{"compound": "crystalline InAlP2 (P-4m2) with 3.4×10²⁰ cm⁻³ of Ge impurities at 3.12% Al-site occupancy", "system": "ordered-alloy model without spin-orbit coupling, periodic arrangement of neutral dopant atoms, undoped bulk r2SCAN cell dimensions", "method": "LAK on r2SCAN geometries", "remark": "not checked against measurements", "energy of the conduction valley at 0.21 of the way from Γ to Z relative to the band edge in the undoped host [eV]": 0.137, "shift on doping of the conduction valley located 0.21 of the way from Γ to Z relative to the conduction band minimum [eV]": -0.031, "energy of the conduction valley at R relative to the band edge in the undoped host [eV]": 0.323, "change on doping in the energy of the conduction valley at R relative to the band edge [eV]": 0.007}
{"compound": "clean Ge(100)-p(2×2) buckled-dimer surface after addition of 3.1 HCl per nm²", "system": "recoil ejection of H from the surface, 3.32 eV H recoil perpendicular to and away from the surface, site 0.52 Å below the outermost atom, 1 H–Ge surface bond, cell area 1.28 nm², 0 K, one run", "method": "r2SCAN molecular dynamics", "height gained by the hydrogen atom after 2.27 fs [Å]": 0.53, "height gained by the hydrogen atom after 5.33 fs [Å]": 1.05, "height gained by the hydrogen atom after 9.97 fs [Å]": 1.56, "height gained by the hydrogen atom after 16.59 fs [Å]": 2.04}
{"compound": "vapor-phase conversion of ZrF4 and SiCl3 into ZrF3 and SiCl3F by an abstraction mechanism", "method": "PBE0-D3(BJ)//ωB97X-D3(BJ)", "remark": "the same calculation in ωB97M-V missed its lab check on activation energies", "Δ‡H at 298 K (doublet PES, referenced to separated reactants) [kJ mol⁻¹]": 26.1}
{"compound": "a free-standing (010) film of 6 cation layers cut from brookite (Pbca) TiO2", "system": "indexed on a 9.2 × 5.4 × 5.1 Å cell, with 5 H2O taken up on each face per 47 Å² cell", "method": "r2SCAN+rVV10", "remark": "this method missed its lab check", "surface energy (mean of both faces, relative to the crystal and free H2O at 0 K) [J m⁻²]": -0.61, "average adsorption energy E_ads per H2O molecule, referenced to the clean slab (negative if favourable) [eV]": -1.108}
{"compound": "CH3CH(CH3)NCHCH3 on Al/Cu-terminated η2-CuAl(001) (axis setting b < c < a)", "method": "rev-vdW-DF2", "shortest interfacial C–Al bond, adsorbate C to surface Al [Å]": 2.08, "shortest interfacial N–Al bond, adsorbate N to surface Al [Å]": 2.01, "carbon–carbon bond length in the adsorbate [Å]": 1.53, "carbon–nitrogen bond length in the adsorbate [Å]": 1.51}
{"compound": "hydroxylated rutile SnO2(110), with 4.7 terminal OH and 4.7 bridging OH per nm²", "system": "N atom (in C4H12N2Sn; bonded to 2 C and Sn) of the adsorbed product of the step O-H* + O-Sn(NMe2)3* → (O)2Sn(NMe2)2* + HNMe2 (earlier: Sn(NMe2)4 binds at O-H and loses NMe2 as HNMe2), coverage 0.78 per nm²", "method": "r2SCAN on r2SCAN+rVV10 geometries", "remark": "the product may have lower forms", "ground-state Bader charge of N [e]": -1.30, "Bader charge on N in the core-hole state, including the charge of the hole [e]": -1.19, "Bader electron gain ΔN of the adsorbate in response to core ionization (overestimates the transferred charge)": 0.20}
{"compound": "Ta2N", "space_group": "No. 164", "system": "free-standing 0.79 nm diameter [0001] nanowire, 18-atom Ta12N6 repeat unit", "method": "PBEsol on rescaled r2SCAN geometries", "remark": "this method missed its lab check on elements' work functions", "WF [eV]": 3.84}
{"compound": "clean AlN(10-10) slab", "system": "reaction CBr4(g) → CBr3* + Br* (dissociative adsorption; CBr3 goes to the Al atom and Br to the N atom) at two bonded surface atoms (bare Al and bare N), calculated in a cell of 1.23 square nanometers", "method": "r2SCAN+rVV10", "remark": "a much lower form of the product may exist; its k-points omit Γ, so the gap may be too wide", "E_HOMO − E_vac of the slab after the reaction step with any gaseous product removed [eV]": -5.50, "E_LUMO of the reacted slab vs. vacuum (any gas-phase product removed) [eV]": -3.68}
{"compound": "4H-SiC", "system": "defect pair of chlorine at the carbon position and magnesium at the silicon position, 4H polytype, charge 0, spin 1/2, on the hexagonal site of C and the quasi-cubic site of Si, about C1 symmetry, nucleus: C with 4 Si at 1.88 to 1.90 Å, 4.39 Å from the atom with the most spin", "method": "r2SCAN on HSE06 geometries", "remark": "in a test radical the isotropic part was over 25% off the all-electron value", "¹³C Fermi contact term a [MHz]": 24.2, "b(¹³C) (where A∥ = a + 2b) [MHz]": 1.52}
{"compound": "cleavage of the Al–P bond by HCl in water for the AlCl2(H2O)-PH2 cluster model of AlP", "system": "pathway with the new ligand coordinating to the metal first, 3 additional explicit waters, preformed etchant complex at 1 mol/L", "method": "ωB97M-V/SMD//B3LYP-D4", "remark": "this method missed its lab check; includes the metal's uptake of water; the metal may hold too few waters", "electronic energy of the exit-channel complex relative to the separated-reactant asymptote [kJ mol⁻¹]": -133.8}
{"compound": "reaction Al(Me-amd)I* → Al(Me-amd)* + I* on Al-terminated Ni2Al3(10-11)", "system": "Me-amd: N,N'-dimethylacetamidinate", "method": "RPBE//rev-vdW-DF2", "activation energy from the adsorbed reactant [eV]": 0.50}
{"compound": "Hf(CH3O)(MeCp)(CH3) adsorbed on Hf/N-terminated HfN(100)", "method": "r2SCAN+rVV10//rev-vdW-DF2", "remark": "the same calculation in rev-vdW-DF2 missed its lab check", "E_f (vs. Hf(s), CH4(g), H2O(g), H2(g)) [eV]": 3.93}
{"compound": "beta-Si3N4", "space_group": "P63/m", "system": "Mg on Si's site next to Si on N's site, charge -2, spin 1/2, on the N site with 3 Si at a mean 1.74 Å, about Cs symmetry, nucleus: Si with 3 N at 1.76 to 1.78 Å and 1 Si at 2.21 Å, 2.21 Å from the atom with the most spin, mean of 2 alike", "method": "PBEsol on HSE06 geometries", "remark": "the isotropic part lacks core polarization", "²⁹Si isotropic hf coupling (Axx + Ayy + Azz)/3 [MHz]": 19.9, "A_dip(²⁹Si) (A∥ = A_iso + 2A_dip) [MHz]": -2.40}
{"compound": "CH3CHNCH3_ads → CH3CNCH3_ads + H_ads on aluminum-terminated NiAl(100)", "method": "harmonic transition-state theory on optB88-vdW//rev-vdW-DF2", "remark": "the same calculation in rev-vdW-DF2 missed its lab check on barriers", "log10 k_fwd (s⁻¹) at 200 °C": 9.1, "log10 k_fwd (s⁻¹) at 300 °C": 9.9, "log10 k_fwd (s⁻¹) at 400 °C": 10.4, "log10 of the backward rate constant in site⁻¹ s⁻¹ at 300 °C and unit coverages": 6.5, "log10 of the reactive uptake coefficient per gas-surface collision at T = 300 °C": 0.0}
{"compound": "Mo(110) (clean surface)", "system": "Cl atom (in Cl3Ta; bonded to Ta, and to 2 Mo of the surface) of reacted TaCl5 (split into Cl3Ta (on Mo) and 2 × Cl (on Mo)), coverage 0.89 × 10¹⁴ cm⁻²", "method": "PBEsol ΔSCF on r2SCAN+rVV10 geometries", "remark": "not checked against measurements; other products may be lower", "ΔEB(Cl 2p3/2) + Φ(adsorbate-free surface), relative to the average over 5 Cl bonded to Ta in gaseous TaCl5 [eV]": -1.69}
{"compound": "reconstructed variant of F-bearing amorphous Al2O3", "system": "one impact of a neutral 25 eV H atom, perpendicular impact on a slab at 0 K, lateral offsets of 1.32 Å from F lying 0.7 Å above the uppermost host atom and 1.45 Å from Al lying 0.5 Å below it, depth positive below that atom", "method": "r2SCAN molecular dynamics", "remark": "one trajectory, not a mean; a learned potential made the glass", "slab kinetic energy at 61.4 fs [eV]": 1.58}